DFT results

| Formula | Symmetry | Functional | Remark | E_form [eV/atom] |
|---|---|---|---|---|
| NbFe₄Pd | F4̄3m, no. 216 | vdW-DF-cx | doubtful: it includes the strain energy of another functional's geometry | -0.12 |
| MnAl2 | P4/mmm | PET-OMat-S (machine-learned potential) | - | -0.22 |
| Mo₃Al₅ | Fmm2, no. 42 | PBEsol | doubtful: it relaxed to a cell whose proportions differ from the given one's by over 8% | -0.14 |
| YCr₂SiP | I4mm, no. 107 | TM | not the ground state | -0.70 |
| Ag₂HgGeTeSSe₂ | P1, no. 1 | r2SCAN | - | -0.22 |
| Ba₂AlNbO₆ | Fm3̄m, no. 225 | r2SCAN | - | -3.28 |
| TePBr | P3m1, no. 156 | RPA@r2SCAN | - | -0.09 |
| Ge₂S₃ | R3̄, no. 148 | LDA | doubtful: it includes the strain energy of another functional's geometry | -0.24 |
| Pb2HgSnS4 | Pmm2 | optB86b-vdW | doubtful: it includes the strain energy of another functional's geometry | -0.49 |
| ordered SiS₀.₅Te₁.₅ | Cm, no. 8 | r2SCAN+D3(BJ) | - | -0.22 |
| KLiCdO₂ | C2/m, no. 12 | r2SCAN | - | -1.50 |
| IrClBr₃ | Cc, no. 9 | r2SCAN+D3(BJ) | - | -0.53 |